When a dilute Sc solute in B1 HfC is calculated with r2SCAN, the heat of solution of Sc on Hf's site is -1.09 eV, the heat of solution of Sc on Hf's site at saturation is 0.11 eV, the change of volume by one atom of Sc on Hf's site is 0.2 Å³ and the binding energy of Sc on Hf's site with a vacancy is 0.32 eV.